{"compound": "Co5Al", "space_group": "Amm2", "system": "no spin", "method": "BEEF-vdW", "electronic DOS in a window of about ±0.2 eV centered on the Fermi energy [states/eV per atom]": 2.190}
{"compound": "Cs2Lu2Bi2S", "space_group": "I4/mmm", "method": "BLYP", "electronic DOS in a window of about ±0.2 eV centered on the Fermi energy [states/eV per atom]": 0.280}